Computed values

Calculations on interstitial C at the coincidence interface of Si-terminated NiSi2(111) with Si-terminated 3C-SiC(111) (one solute atom per 1.13 nm², matched at 9:13 surface cells, rotated by 13.9°, SiC strained by 2.9% and 2.9%) with RPBE (remark: the same calculation in r2SCAN missed its lab check; an idealized interface, with no sites tried inside the SiC; the conductor would break within itself first; includes a transfer of charge that parted faces wouldn't have) yield a change in Griffith work of interfacial separation per solute atom (Rice-Wang, negative if embrittling), solute on the SiC fracture surface of -0.68 eV.

Calculations on substitutional Cu on the Ti site in amorphous Ti42Si8N50 (site-averaged) with PBEsol on r2SCAN geometries (remark: not checked against measurements; a learned potential made the glass; some hops differ from the host atom's; sites were chosen for an easy hop of the host's atom) yield a binding energy of the solute–V_Ti pair at neighbouring sites (positive = bound) of 0.21 eV.

With r2SCAN+rVV10, we obtain for single Ru atom on free-standing ML 1T-HfSe2 with a top-bottom Se vacancy pair at the shortest possible separation (at its final position after adsorption) (remark: this method missed its lab check) an out-of-plane distance from the center plane of the sheet of 1.51 Å.

With RPBE//rev-vdW-DF2, we obtain for AlH2(CH3)* → AlH2* + CH3* on Al/Ir-terminated IrAl(110) (remark: a bond is so stretched that an adsorbate may be little more than its pieces; the barrier may be far too high, as the path may not begin at the reactant's lowest pose) an activation energy from the adsorbed reactant of 1.66 eV.

Calculations on a Zn atom (neighbours O at 1.86, 2.01, 2.03 and 2.12 Å; nearest metal Ga at 2.77 Å) in a-InGaZnO4 (defect-free quenched configuration #1) with r2SCAN (remark: not checked against measurements; a learned potential made the glass) yield an initial-state Zn 1s core-level shift (CLS) from the mean Zn binding energy in the defect-free film of 0.60 eV.

Calculations on an O atom (bonded to 2 In and 2 Zn; 3.07 Å from the defect) at interstitial H (charge -1; as a hydroxyl; nearest metals Zn at 2.6 Å, In at 2.7 Å, In at 2.8 Å, Zn at 2.9 Å and Zn at 2.9 Å) in amorphous In-Zn oxide (In:Zn = 1:3) with HSE06 on r2SCAN geometries (remark: such values missed their lab check; a learned potential made the glass; it may ionize in a larger cell; metals trap two of the electrons, and in HSE06 such forms are almost never as stable as charge +1; the sign means little, as η is near 1) yield a ¹⁷O quadrupole coupling constant (C_Q) of -2.22 MHz.

Calculations on the Co interstitial in wurtzite beryllium monoxide with G0W0@r2SCAN + r2SCAN relaxation energies (remark: a lower state may be missing; less sure for a partly filled d or f shell; the host's gap may be too narrow; not converged with the cell's size; not checked against measurements) yield an E(0/-) - E_VBM of 8.08 eV.

Calculations on a substitutional Ag dopant in elemental silicon (in the q = +1 charge state) with HSE06 (remark: rough, as its electronic state depends on the k-points; rough, as an atom is too loosely held to be harmonic; the force constants are rough) yield an Ag self-force constant along the softest principal axis of 4.8 eV/Å², an on-site force constant of Ag along the intermediate principal axis of 5.4 eV/Å² and a largest eigenvalue of the on-site force-constant matrix of Ag of 9.5 eV/Å².